Calculated properties

[r²SCAN+U] monoclinic CrTcOF₅(110) surface (P2/c, #13): surface energy σ = 0.82 J m⁻²
[r²SCAN+U] trigonal Ti₅V₁₄O₂₄ (P3̄m1, #164): energy gain of noncollinear order over the lowest collinear state = 6.4 meV per magnetic atom, non-collinear energy gain ΔE at fixed cell and atomic positions = 12.4 meV per magnetic atom, energy lowering from the most stable planar or collinear to a non-coplanar spin structure = 2.7 meV per magnetic atom, energy gain ΔE of the lowest spin order identified, collinear or noncollinear, vs. the candidate's own order = 6.4 meV per magnetic atom, angle between the nearest non-collinear spins = 126 deg, resultant moment per magnetic site with spin orientations relaxed = 0.00 Bohr magnetons
[r²SCAN+rVV10] monoclinic TiP₃N₆ (P2₁, #4): E_f = -0.78 eV atom⁻¹
[r2SCAN meta-GGA] tetragonal Sm₂CrCo₃Si₄(001) surface (P4̄m2, #115): surface energy σ = 1.68 J m⁻²
[r²SCAN+rVV10] triclinic TiGeNbTe₄ (P1̄, #2) (remark: the magnetic order is undecided): magnetic moment = 0.06 Bohr magnetons per atom
[r²SCAN+rVV10] Bi4TeS5 (Pmn21): ρ_calc = 6.96 g/cm^3, energy relative to the most stable decomposition products = 38 meV/atom, cohesive energy = 3.19 eV atom⁻¹
[r2SCAN meta-GGA] monoclinic AlHf₃N₅ (Pm, #6): ρ_calc = 9.25 g/cm^3, energy relative to the most stable decomposition products = 105 meV/atom, cohesive energy = 6.90 eV atom⁻¹
[r2SCAN meta-GGA] rhombohedral NaAcAlNbO₆ (R3, #146): E_f = -3.15 eV atom⁻¹
[r2SCAN meta-GGA] triclinic U₃N₅ (P1̄, #2): V/N = 14.3 Å³ per atom
[r2SCAN meta-GGA] Mg3Fe13V8O32 (C2/m): elastic shear modulus = 75 GPa, Young's modulus = 198 GPa
[r2SCAN meta-GGA] monoclinic Cs₂TeI₄Cl₂ (C2/m, #12): energy relative to the most stable decomposition products = 13 meV/atom
[r2SCAN meta-GGA] Na7NbO6 (P213): B0 = 49 GPa
[SCAN] tetragonal B₂₆C (P4̄2m, #111): E_f = 0.16 eV atom⁻¹
[r²SCAN+U] NiPdF4 (P4/mmm): ρ_calc = 5.28 g/cm^3, energy relative to the most stable decomposition products = 222 meV/atom
[r²SCAN+rVV10] trigonal Mg₂Ti(CN₂)N₂ (P3̄m1, #164): E_f = -1.18 eV atom⁻¹
[r2SCAN meta-GGA] trigonal ordered Sn₀.₆Ge₀.₄ (P3̄, #147): V/N = 30.2 Å³ per atom
[r²SCAN+DMFT at 600 K with a fixed double counting] triclinic CoRh₃Bi₈ (P1, #1), double counting: fixed, bands: r2scan, kelvin: 600: magnetic-ion contribution to the states at the poorer edge of the DMFT gap (0 if there is no gap or a wide band sets it) = 0.00 %
[r2SCAN meta-GGA] orthorhombic Cr₅B₄ (Cmcm, #63): magnetic moment = 0.00 Bohr magnetons per atom
[PET-MAD, harmonic, on a structure that the potential relaxed and DFT didn't] orthorhombic ScGa₂N₃ (Imm2, #44): minimum optical mode frequency at Γ from a machine-learning force field (MLFF, imaginary modes negative) = 66 cm⁻¹, highest Γ-point phonon frequency without LO-TO splitting (machine-learning potential) = 755 cm⁻¹, lowest phonon frequency at cell-doubling wavevectors from a machine-learning potential (negative if imaginary) = 38 cm⁻¹, most negative phonon frequency (MLIP, 0 if no imaginary modes) = 0 cm⁻¹, highest phonon wavenumber calculated with a machine-learning force field = 761 cm⁻¹, first moment of the normalised phonon DOS from a machine-learned potential = 399 cm⁻¹
[r²SCAN+U] lithiomarsturite (LiCa₂Mn₂Si₅O₁₄(OH)): ρ_calc = 3.25 g/cm^3, energy relative to the most stable decomposition products = -8 meV/atom [experiment: density = 3.32 g/cm³ (lithiomarsturite, measured specific gravity, natural sample)]
[r2SCAN meta-GGA] Fe2MnAl (I4/mmm): ρ_calc = 6.36 g/cm^3, energy relative to the most stable decomposition products = 86 meV/atom, cohesive energy = 4.14 eV atom⁻¹, N(EF) = 0.73 per eV per atom
[r²SCAN+rVV10] triclinic Cu₂Hg₂O₅ (P1̄, #2): ρ_calc = 8.04 g/cm^3, energy relative to the most stable decomposition products = 88 meV/atom, cohesive energy = 3.16 eV atom⁻¹
[r2SCAN meta-GGA] triclinic Cu₃VO₆ (P1̄, #2): V/N = 11.2 Å³ per atom
[G0W0 with the Bethe-Salpeter equation (from r²SCAN)] monoclinic C₂₀H₁₈O₂N₄ (C2/m, #12) (remark: estimated for the indirect exciton, with the direct one at 2.05 eV): calculated optical gap E_opt from G_0W_0 plus the Bethe-Salpeter equation = 1.84 eV